Calculated properties

Compound & System & Method & Remark & Solution energy (taking up monoclinic HfO2 and giving off monoclinic ZrO2) [eV per Hf] \\
\hline
freestanding (-111)-oriented monoclinic ZrO$_{2}$ (P21/c) thin film with a thickness of 6 cation layers & bare film, 1 Zr replaced by Hf per 44 Å², dopants in the first cation layer & one-shot HSE06 on r2SCAN+rVV10 orbitals and geometries & not checked against measurements & 0.058 \\